With PBEsol, we obtain for tetragonal ZrO2:In,Nb (P42/nmc, 6.25% In and 6.25% Nb relative to all cations) (σ = 0, single SQS configuration, Zr28In2Nb2O64) (remark: the same calculation in r2SCAN+rVV10 missed its lab check) an energy relative to the polar orthorhombic Pca2_1 phase of 27.8 meV per formula unit.

With rev-vdW-DF2 on r2SCAN+rVV10 geometries, we obtain for the reaction Si-N + H2O → Si-OH + H-N of one molecule with one Si-N bond in silicon-rich hydrogenated amorphous silicon nitride (SiN:H) with 13% H (modelled as Si52N56H16) (at one 1.71 Å bond picked as typical, with the attacked Si bonded to 4 N, and the leaving N to 3 Si at angles of 105° and 117° to the bond) (remark: not checked against measurements; the glass is a bond-switching model) a ΔE(free molecule + empty glass → pre-reaction complex) of -0.44 eV.